Calculated properties

Zr2NiSb4 in No. 115 by DFT (PBE) → D_calc 7.66 g/cc, decomposition energy (negative if stable) 63 meV per atom, atomisation energy per atom 4.48 eV per atom, density of states at the Fermi energy 0.40 per eV per atom
ZnCN2 in No. 166 by HSE06 hybrid DFT → calculated minimum direct band gap 4.76 eV
MnCr2S4 in No. 12 by r2SCAN meta-GGA → formation energy -1.1 eV per atom
Na2TiO3 in C2/c by HSE06 hybrid DFT → calculated minimum direct band gap 5.33 eV, D_calc 2.94 g/cc; vs experiment: Na2TiO3 (phase not stated): density = 3.19 g/cm³
MnSI in No. 59, transition: Curie by r²SCAN linear response → Curie-Weiss temperature from linear response 564 K, magnon bandwidth from linear-response theory 123 meV
NaCaBi in F-43m by r²SCAN+rVV10 → decomposition energy (negative if stable) 27 meV per atom
SrBe2As2 in No. 164, non-spin-polarized by r2SCAN meta-GGA → incompressibility 70 GPa
Sr2CoO3 in No. 12 by r²SCAN+U → D_calc 5.28 g/cc, decomposition energy (negative if stable) 3 meV per atom
CeNH in P4/nmm by r2SCAN meta-GGA → average volume per atom 14 Å^3/atom
La2PtAuZn2 in No. 26 by DFT (PBE) → average volume per atom 22 Å^3/atom
Ru2O5 in No. 15 by PBE0 → net spin moment 0.0 Bohr magnetons per atom
ScMg4Au3 in Pbam by r2SCAN meta-GGA → D_calc 8.04 g/cc, decomposition energy (negative if stable) 34 meV per atom, atomisation energy per atom 3.22 eV per atom, density of states at the Fermi energy 0.51 per eV per atom
MnIn2VI6 in No. 14 by r²SCAN+U+rVV10 → formation energy -0.6 eV per atom
Li2FeAuAs2 in P-4m2 by r2SCAN meta-GGA → net spin moment 0.0 Bohr magnetons per atom
FePdF5 in No. 15 by r²SCAN+U → D_calc 4.57 g/cc, decomposition energy (negative if stable) 45 meV per atom
YMn8Fe4 in No. 8 by r2SCAN meta-GGA → largest atomic magnetic moment 3.59 Bohr magnetons, saturation magnetization 0.09 T, spin polarization ratio at the Fermi energy (absolute value) 11 %, energy of the lowest non-ferromagnetic order relative to the ferromagnetic state -165 meV per magnetic atom
Rb2HgTe in No. 225 by r2SCAN meta-GGA → net spin moment 0.0 Bohr magnetons per atom
Li2FeO2 in No. 166 by r2SCAN meta-GGA → largest atomic magnetic moment 3.09 Bohr magnetons, saturation magnetization 0.00 T, spin polarization ratio at the Fermi energy (absolute value) 0.0 %, energy of the lowest non-ferromagnetic order relative to the ferromagnetic state -4 meV per magnetic atom
CrAt3 in No. 193 by r²SCAN+rVV10 → average volume per atom 38 Å^3/atom
BaZnOS in No. 63 by DD-RSH-CAM with spin-orbit coupling → calculated difference between the lowest direct and fundamental band gaps (E_dir − Eg) in DD-RSH-CAM 0.38 eV
BiTeI in No. 156 by r²SCAN+D4 → exfoliation energy 12.4 meV/Å²
CoTiO3 in No. 148 by r²SCAN+U → net spin moment 0.0 Bohr magnetons per atom
AgIrF7 in No. 74 by DFT (PBE) → formation energy -1.4 eV per atom
Th2CuGa6 in No. 225 by r2SCAN meta-GGA → shear elastic modulus 35 GPa, elastic modulus (E) 93 GPa